Crystal & System & Functional & Remark & ΔEB(Mg 2p) relative to Mg_In (q = -1) [eV] \\
\hline
indium phosphide & nearest-neighbor Mg_In–S_P pair, charge 0, atom: Mg with 3 P at 2.50 Å and 1 S at 2.53 Å, part of the defect & PBEsol ΔSCF on r2SCAN geometries & such values missed their lab check, which had only other elements; one k-point can split like atoms by about 0.3 eV; the frozen core may make Mg's shifts 10 to 20% too large & 0.64 \\